reduced-density amorphous InGaZnO4 (ρ = 5.53 g cm⁻³), O atom (bonded to 3 Ga; to 4 Ga without the defect; 2.17 Å from the defect) at an O vacancy holding one H (charge +1; as H on metal; the missing O was bonded to 3 Ga and 1 Zn; nearest metals Ga at 2.1 Å, Zn at 2.2 Å, Ga at 2.4 Å, Ga at 2.5 Å and Ga at 3.1 Å) | LAK on r²SCAN geometries (remark: such values missed their lab check; a learned potential made the glass; the structure isn't a minimum in HSE06) | ¹⁷O quadrupolar coupling constant C_Q: 5.78 MHz